When MoBr4 adsorbed on Mo(110) precovered with 10.7 O per nm² (1.12 nm² cell) is calculated with r2SCAN+rVV10//rev-vdW-DF2 (remark: the same calculation in rev-vdW-DF2 missed its lab check on clean surfaces; a bond is so stretched that an adsorbate may be little more than its pieces; the layer rearranges into a higher form than its reference, and a lower one may exist; it may split as it lands; an adsorbed state may be short-lived; the layer has a lower arrangement that the search missed), the change in adsorption energy relative to the clean surface (positive = weaker binding) is 3.36 eV. When SiH₃ on Si-precovered Rh(211) (3.7 Si/nm²) (1.07 nm² cell) is calculated with rev-vdW-DF2 (remark: this method missed its lab check on clean surfaces; an adsorbed state may be short-lived; a bond is so stretched that an adsorbate may be little more than its pieces), the change in adsorption energy relative to the clean surface (positive = weaker binding) is 0.06 eV. We ran optB88-vdW//rev-vdW-DF2 on CH₂ adsorbed on Si-terminated tetragonal WSi₂(112) precovered with 4.8 CH₃ per nm² (1.24 nm² cell) (remark: the same calculation in rev-vdW-DF2 missed its lab check on clean surfaces; the surface itself rearranges) and found that its change in adsorption energy relative to the clean surface (positive = weaker binding) is 0.38 eV. When the AlH(CH₃) adsorbate on the IrAl(110) slab with mixed Al–Ir termination and a pre-existing F adlayer of 9.8 atoms/nm² (1.02 nm² cell) is calculated with RPBE//rev-vdW-DF2 (remark: the same calculation in rev-vdW-DF2 missed its lab check on clean surfaces; the surface itself rearranges; the layer rearranges into a higher form than its reference, and a lower one may exist; a bond is so stretched that an adsorbate may be little more than its pieces; the layer has a lower arrangement that the search missed; the search may have missed a lower arrangement of the layer; may include a further rebuilding of the surface), the change in adsorption energy relative to the clean surface (positive = weaker binding) is -1.24 eV. When Ni(CH2CHCH2)Cp adsorbed on Ni/Si-terminated NiSi(111) precovered with 1.9 (Cp) per nm² (1.54 nm² cell) is calculated with optB88-vdW//rev-vdW-DF2 (remark: the same calculation in rev-vdW-DF2 missed its lab check on clean surfaces; the clean surface's cell may differ in width), the change in adsorption energy relative to the clean surface (positive = weaker binding) is -0.12 eV. We ran RPBE//rev-vdW-DF2 on SiH4 adsorbed on Si-terminated NbSi2(10-12) precovered with 7.8 CH3O per nm² (1.53 nm² cell) (remark: the same calculation in rev-vdW-DF2 missed its lab check on clean surfaces; the surface itself rearranges; an adsorbed state may be short-lived; it may split as it lands; it binds differently on the clean surface) and found that its change in adsorption energy relative to the clean surface (positive = weaker binding) is 0.31 eV. When H₂O on acac-precovered Ir(211) (1.6 acac/nm²) (1.82 nm² cell, acac: acetylacetonate) is calculated with optB88-vdW//rev-vdW-DF2 (remark: the same calculation in rev-vdW-DF2 missed its lab check on clean surfaces; the layer rearranges into a lower form than its reference; the search may have missed a lower arrangement of the layer; the clean surface's cell may differ in width), the change in adsorption energy relative to the clean surface (positive = weaker binding) is -0.13 eV. When SiCl4 adsorbed on Si-terminated CoSi2(111) precovered with 1.3 iPr-amd per nm² (1.49 nm² cell, iPr-amd: N,N'-diisopropylacetamidinate) is calculated with optB88-vdW//rev-vdW-DF2 (remark: the same calculation in rev-vdW-DF2 missed its lab check on clean surfaces; the clean surface's cell may differ in width), the change in adsorption energy relative to the clean surface (positive = weaker binding) is -0.13 eV. When CH3CH2OH adsorbed on Ru(0001) precovered with 2.9 CH2CHCH2 per nm² (1.02 nm² cell) is calculated with r2SCAN+rVV10//rev-vdW-DF2 (remark: the same calculation in rev-vdW-DF2 missed its lab check on clean surfaces; it binds differently on the clean surface), the change in adsorption energy relative to the clean surface (positive = weaker binding) is 0.26 eV. We ran RPBE//rev-vdW-DF2 on atomic H on RuAl(100), Al termination, precovered by 7.4 Al per nm² (1.07 nm² cell) (remark: the same calculation in rev-vdW-DF2 missed its lab check on clean surfaces; the clean surface was searched harder than the layer) and found that its change in adsorption energy relative to the clean surface (positive = weaker binding) is 0.34 eV. When Si₃H₈ adsorbed on the Si-terminated (011) surface of MnP-type RhSi (axes b < a < c) with 12.6 Si per nm² adsorbed beforehand (1.58 nm² cell) is calculated with rev-vdW-DF2 (remark: this method missed its lab check on clean surfaces; an adsorbed state may be short-lived; it may split as it lands; the search may have missed a lower arrangement of the layer; it binds differently on the clean surface), the change in adsorption energy relative to the clean surface (positive = weaker binding) is 0.53 eV. When SiH₂Cl on the Si-terminated tetragonal MoSi₂(112) surface at an initial Cl coverage of 8.1 atoms/nm² (1.24 nm² cell) is calculated with r2SCAN+rVV10//rev-vdW-DF2 (remark: the same calculation in rev-vdW-DF2 missed its lab check on clean surfaces; the surface itself rearranges; the layer rearranges into a higher form than its reference, and a lower one may exist; an adsorbed state may be short-lived; the layer has a lower arrangement that the search missed; may include a further rebuilding of the surface), the change in adsorption energy relative to the clean surface (positive = weaker binding) is 1.26 eV. When Co(iPr-dad)2 adsorbed on Co/Si-terminated CoSi(100) precovered with 10.2 H per nm² (1.56 nm² cell, iPr-dad: 1,4-diisopropyl-1,4-diazabutadiene) is calculated with optB88-vdW//rev-vdW-DF2 (remark: the same calculation in rev-vdW-DF2 missed its lab check on clean surfaces; it binds differently on the clean surface), the change in adsorption energy relative to the clean surface (positive = weaker binding) is 0.69 eV. When SiH₂I₂ adsorbed on Si-terminated Mo₃Si(110) precovered with 8.9 Cl per nm² (1.35 nm² cell) is calculated with RPBE//rev-vdW-DF2 (remark: the same calculation in rev-vdW-DF2 missed its lab check on clean surfaces; it may split as it lands; an adsorbed state may be short-lived; it binds differently on the clean surface), the change in adsorption energy relative to the clean surface (positive = weaker binding) is 1.11 eV. When Cu(P(CH3)3)(acac) adsorbed on Al-terminated θ-CuAl2(001) precovered with 16.4 H per nm² (1.83 nm² cell, acac: acetylacetonate) is calculated with RPBE//rev-vdW-DF2 (remark: the same calculation in rev-vdW-DF2 missed its lab check on clean surfaces; the surface itself rearranges; a bond is so stretched that an adsorbate may be little more than its pieces; the layer rearranges into a higher form than its reference, and a lower one may exist; an adsorbed state may be short-lived; it may split as it lands; may include a further rebuilding of the surface; the clean surface was searched harder than the layer), the change in adsorption energy relative to the clean surface (positive = weaker binding) is 2.49 eV. We ran r2SCAN+rVV10//rev-vdW-DF2 on SiHI2 adsorbed on Si-terminated IrSi(011) (axes b < a < c) precovered with 8.9 Cl per nm² (1.57 nm² cell) (remark: the same calculation in rev-vdW-DF2 missed its lab check on clean surfaces; an adsorbed state may be short-lived) and found that its change in adsorption energy relative to the clean surface (positive = weaker binding) is 1.27 eV. When adsorbed Si₃H₈ on the Si-terminated (101̄2) surface of TaSi₂ at a preadsorbed Si coverage of 11.8 atoms nm⁻² (1.53 nm² cell) is calculated with r2SCAN+rVV10//rev-vdW-DF2 (remark: the same calculation in rev-vdW-DF2 missed its lab check on clean surfaces; an adsorbed state may be short-lived; it may split as it lands; the clean surface was searched harder than the layer; it binds differently on the clean surface), the change in adsorption energy relative to the clean surface (positive = weaker binding) is 0.61 eV.